HSE run on Mn2CoAl2B2 (Cmmm), (100) surface, 5.7 Å film (remark: doubtful: it includes the strain energy of another functional's geometry) finished: surface formation energy = 1.64 J m⁻²
r²SCAN run on PdTeSe (P2_1/m, monoclinic) finished: lattice constant a = 5.116 Å, unit-cell parameter b = 3.924 Å, cell length c = 6.794 Å, volumetric mass density = 7.628 g cm⁻³, ⟨dNN⟩ = 2.602 Å, β (conventional cell) = 92.40 °
r²SCAN run on GaAl2N3 (gallium aluminum nitride) (P31m, trigonal) finished: cell volume per atom = 10.7 Å³/atom
vdW-DF2 run on La4YSe5 (lanthanum yttrium selenide) (I4/mmm, tetragonal), (110) facet, 6.0-Å-thick slab finished: WF = 3.06 eV